Crystal, Symmetry, Method, Result
CaMgCo₂Si₂, "P3̄m1, trigonal", PBEsol+SOC, magnetic moment per atom 0.1 μ_B/atom
SrCaMgH6, P3m1, PBEsol, bulk elastic modulus 51 GPa